Computed values

isoferroplatinum (FePt₃) (+1.5% uniaxial strain parallel to [110]) was studied in AM05 (remark: not the ground state), where its density of states within about 0.2 eV of the Fermi energy equals 1.223 states/eV per atom, its Fermi-surface average of vF equals 2.911 10⁵ m/s, its spin polarisation near the Fermi level equals -44.24 % and its largest atomic spin magnetic moment equals 3.235 μB. As measured, unstrained FePt3 (Cu3Au type, Pm-3m) has an ordered moment of 3.3 μB (for Fe, atomically ordered, neutron diffraction).
Within PET-OMAD-S+D3(BJ) (machine-learned potential), NbSe₂I₂ (No. 12) (remark: doubtful: it relaxed to a cell whose proportions differ from the given one's by over 8%; without LO-TO splitting) is found to have a highest Γ-point phonon frequency of 325 cm-1.
Within GGA-PBEsol, SrPtAs (No. 109) (remark: doubtful) is found to have a phonon-induced electrical resistivity parallel to the basal plane at room temperature of 43.27 μΩ-cm and an electron-phonon coupling constant λ of 0.454.
Within r²SCAN, Ga₅As₄P (No. 44) is found to have an a-axis lattice constant of 3.977 angstrom, a length of lattice vector b of 19.88 angstrom, a lattice constant c of 5.620 angstrom, a volumetric mass density of 5.077 g/cm³, a mean distance to the closest neighbouring atom of 2.417 angstrom and an average distance d_avg from Ga to the 4 nearest atoms of 2.435 angstrom.
Within r²SCAN, Y3LuAg2O4 (Amm2) is found to have a volumetric mass density of 6.703 g/cm³, a mean distance to the closest neighbouring atom of 2.425 angstrom, an a-axis lattice constant of 5.493 angstrom, a length of lattice vector b of 5.494 angstrom, a lattice constant c of 11.84 angstrom and an average distance d_avg from Y to the 4 nearest atoms of 2.230 angstrom.
BeZn₃SeTe₃ (No. 38) was studied in GGA-PBEsol, where its bulk modulus equals 56 GPa.
Within PET-OMat-S (machine-learned potential), ZnGa₆SnN₈ (No. 111) is found to have a lowest optical phonon frequency at Γ (imaginary shown as negative) of 123.6 cm-1, a mean phonon thermal conductivity κph at a temperature of 300 K of 56.27 W m-1 K-1, a lattice thermal conductivity perpendicular to the c axis at room temperature of 58.11 W m-1 K-1, a c-axis lattice thermal conductivity at room temperature of 52.59 W m-1 K-1 and an average lattice thermal conductivity of the isotopically pure crystal at room temperature of 60.74 W m-1 K-1.
Within HSE, W₄Mo (No. 69) (+2.4% uniaxial strain parallel to [010]) is found to have a density of states within about 0.2 eV of the Fermi energy of 0.348 states/eV per atom, an energy relative to the unstrained structure of 9.982 meV/atom and a σ_uniaxial (tensile > 0) of 8.734 GPa.
Sr₃PbO₄ (No. 38) (biaxially strained by +1.5% in the (100) plane) was studied in HSE, where its calculated bandgap energy equals 2.80 eV.
Within optB88-vdW, SrTi₂C₂ (No. 139) is found to have a density of states within about 0.2 eV of the Fermi energy of 0.458 states/eV per atom.
Li₂BeSnSe₄ (No. 82) was studied in r²SCAN+D3(BJ) (remark: doubtful), where its electron effective mass equals 0.36 m_0.
Ba₄ZnCd (No. 65) ((001) biaxial strain, ε∥ = -4.5%, ε⊥ = 0) was studied in r²SCAN, where its mean distance to the closest neighbouring atom equals 3.432 angstrom, its shortest Ba–neighbor distance in the first coordination shell equals 3.425 angstrom and its longest Ba–neighbour distance in the first coordination sphere equals 4.131 angstrom.